Computed values

According to DFT-PBE, tetragonal copper nickel oxide Cu₂NiO₃ [P4₂/mmc] (uniaxial strain ∥ [110]: +1.2%) has a ⟨ε⊥⟩ of -0.512 %.